First-principles data

Formula & Method & Electron barrier from the first layer into the second [eV] & Hole barrier from the first layer into the second [eV] & Calculated first layer's gap [eV] & Calculated second layer's gap [eV] \\
\hline
AlAs/GaP₀.₃₁₂₅As₀.₆₈₇₅ heterostructure, (001) orientation, at the in-plane lattice constant of AlAs & HSE06+SOC & 0.044 & -0.525 & 1.992 & 1.512 \\
Hg0.125Zn0.875S0.25Te0.75/Cd0.875Mg0.125S0.4375Te0.5625 on GaSb(001) & HSE06+SOC & -0.327 & 0.305 & 1.416 & 1.394 \\